At the PET-MAD-S 1.6 (machine-learned potential) level, the (100) facet of tetragonal SrMg₂PtGe (No. 107) (4.4 Å thick film) shows a surface energy of 0.92 J/m2. At the DFT-HSE06 level, tetragonal SrAg₂GaSn (No. 107) shows a density of states within about 0.4 eV of the Fermi level of 0.365 states/eV per atom. At the MACE-MPA-0 (machine-learned potential) level, orthorhombic LaScCo₂GeSi (No. 44) (remark: doubtful: it relaxed to a cell whose proportions differ from the given one's by over 8%) shows a shear modulus (Hill average) of 38.93 GPa, a Young's modulus (Hill average) of 99.32 GPa, a highest zone-centre vibration of the computed cell of 340.4 cm⁻¹, an energy of mixing from La2Co2GeSi and Sc2Co2GeSi in the P4mm structure of 37.44 meV/atom, a Poisson's ratio (Hill average) of 0.276 and a longitudinal speed of sound in a polycrystal of 4.546 km/s. At the DFT (LDA) level, Sb_Sn in tetragonal ScZr₃Sn₂ (No. 115) (1 out of 8) shows a density of states within about 0.4 eV of the Fermi level of 0.911 states/eV per atom. According to r²SCAN+D3(BJ), trigonal Ta₂CuS₄ (No. 156) has a lattice constant a of 3.345 Å and a lattice constant c of 12.63 Å. At the HISS level, As_Al (next to 6 Al and 8 Ru) in tetragonal Ru₂Al₃ (No. 139) (3.7% As-doped) shows a density of states within about 0.4 eV of the Fermi level of 0.170 states/eV per atom. According to DFT-HSE06, the (100) facet of tetragonal Cs₂PtH₄ (No. 136) (12.2 Å thick film) has a computed smallest direct gap of 3.965 eV. According to DFT-PBEsol, the (100) facet of tetragonal SrAg₄ (No. 139) (8.6 Å thick film) (remark: doubtful) has a density of states within about 0.2 eV of the Fermi level of 0.413 states/eV per atom. At the DFT-HSE06 level, TaV2Co5 (Cmmm) shows a computed band gap of 0.00 eV. At the DFT-r2SCAN level, trigonal NaRhS₂ (No. 164) shows a volume of 17.8 Å³/atom. At the PET-OMat-S+D3(BJ) (machine-learned potential) level, monoclinic W₄MoS₇Se₃ (No. 8) shows a bulk modulus of 57 GPa. At the DFT-PBEsol level, tetragonal Ba₂SnBi₂ (No. 127) shows a volume of 36.5 Å³/atom. At the vdW-DF3-opt2 level, As_N in cubic MgZr₃N (No. 221) (1 out of 8) shows a density of states within about 0.4 eV of the Fermi level of 0.634 states/eV per atom. According to DFT-PBEsol, tetragonal V₃Rh₂ (No. 139) has a bulk modulus of 222 GPa. According to DFT-PBEsol, Cd substituting for Ca in CaPtSiGe2 (I4mm) (1 in 5) has a substitution energy of 3.14 eV. At the DFT-HSE06 level, the (101̄0) facet of trigonal RuCo₃ (No. 164) (4.4 Å thick film) shows a net moment of 1.47 μB/atom. At the DFT-r2SCAN level, Pb_Br⁰ (next to 3 Pb) in a sheet of CaPb₂Br₆ (calculated in a cell of 27 atoms) (remark: doubtful) shows an electron affinity of 4.46 eV. According to DFT-r2SCAN, Cl_Br in trigonal CsScMnBr₆ (No. 149) (16.7% Cl-doped) has a net spin moment of the cell of 5 μB and a largest spin moment on one atom of 4.560 μB. At the r²SCAN+D3(BJ) level, a neutral Nb interstitial in NbTe5 (Cmcm) (36-atom cell, Nb-rich) shows a defect formation energy of -0.20 eV. According to DFT-HSE06, tetragonal BaAu₂Ga₂ (No. 139) has a density of states within about 0.4 eV of the Fermi level of 0.448 states/eV per atom. According to PBEsol+D3(BJ), Sb_Pb⁰ (next to 3 Sb) in trigonal K₂Pb₂AsSb (No. 156) (calculated in a cell of 24 atoms) has a computed gap between filled and empty levels of 0.000 eV. At the DFT-PBEsol level, the (100) facet of monoclinic RuCu₅ (No. 12) (3.8 Å thick film) shows a work function of 4.89 eV. According to DFT-HSE06, Cs_Rb in orthorhombic RbPO₂H₂ (No. 62) (25% Cs-doped) has a lattice constant a of 8.314 Å, a lattice constant b of 6.474 Å, a lattice constant c of 7.870 Å, a mean distance from the doped site to its 13 nearest neighbours of 3.324 Å and a change in volume per atom of 4.111 %. According to mBEEF, the (110) facet of cubic MoCoGa (No. 216) (5.9 Å thick film) (remark: doubtful: it includes the strain energy of another functional's geometry) has a surface energy of 2.63 J/m2.